Compound; Space group; Functional; Result
CuNiFeCr; P4mm, tetragonal; PBEsol; net magnetic moment μ 0.63 μ_B/atom
AlInO₃; Pm3̄m, cubic; SevenNet-l3i5 (machine-learned potential); average volume per atom 10.3 Å^3/atom